{"compound": "LuSBr", "space_group": "P4/nmm", "method": "DFT-HSE06", "theoretical E_gap [eV]": 0.91}
{"compound": "Rb2Te", "space_group": "Pbcm", "method": "DFT-HSE06", "theoretical E_gap [eV]": 2.44, "observed": "Rb2Te (phase not stated): band gap 3.3 eV"}
{"compound": "Zr3Ca2Li5N7", "space_group": "R3m", "method": "DFT-HSE06", "theoretical E_gap [eV]": 1.26}
{"compound": "AlNaSi", "space_group": "F-43m", "method": "DFT-HSE06", "theoretical E_gap [eV]": 0.84, "observed": "AlNaSi (P4/nmm): band gap 0 eV (a metal, no gap)"}